Q: What does r²SCAN give for the (11-28) surface of Hf3VB8 [P6/mmm]?
A: The electron work function is 4.14 eV.

Task: estimate the r²SCAN result for the (110) surface of AgZn3 [Pm-3m].
Answer: electron work function 4.42 eV

Q: What does r²SCAN give for the NaBa<sub>3</sub>O<sub>2</sub> (103) surface [Pmmn]?
A: The electron work function is 2.22 eV.

Q: What does r²SCAN give for the Fe<sub>9</sub>Sn (121) surface [P4/m]?
A: The electron work function is 4.61 eV.

Task: estimate the r²SCAN result for the Zr<sub>2</sub>OsPtSb<sub>2</sub> (101) surface [P2<sub>1</sub>/m].
Answer: electron work function 4.28 eV

Task: estimate the r²SCAN+rVV10 result for the AgGa<sub>3</sub> (210) surface [Pm-3m].
Answer: electron work function 4.30 eV

Task: estimate the r²SCAN result for the KC<sub>6</sub> (0001) surface [P6/mmm].
Answer: electron work function 2.49 eV

Task: estimate the r²SCAN result for the Ti<sub>2</sub>NbC<sub>3</sub> (10-12) surface [P-3m1].
Answer: electron work function 3.93 eV

Q: What does r²SCAN give for the V<sub>2</sub>H (101) surface [P4<sub>2</sub>/mnm]?
A: The electron work function is 4.03 eV.

Task: estimate the r²SCAN+rVV10 result for the W<sub>5</sub>Mo (331) surface [Cmmm].
Answer: electron work function 4.35 eV

Task: estimate the r²SCAN result for the ReRuP (112) surface [Pnma].
Answer: electron work function 4.58 eV

Task: estimate the r²SCAN result for the (211) surface of HfVMo [Imma].
Answer: electron work function 3.88 eV

Task: estimate the r²SCAN result for the Ni<sub>2</sub>B (100) surface [Fm-3m] (treated as non-magnetic).
Answer: electron work function 5.44 eV

Task: estimate the r²SCAN result for the (0001) surface of LiHfCdB3 [P-3m1].
Answer: electron work function 3.76 eV

Task: estimate the r²SCAN result for the (20-21) surface of MgCu2Sn [P63/mmc].
Answer: electron work function 3.91 eV

Task: estimate the r²SCAN result for the (110) surface of ThAu2Sn [Fm-3m].
Answer: electron work function 4.16 eV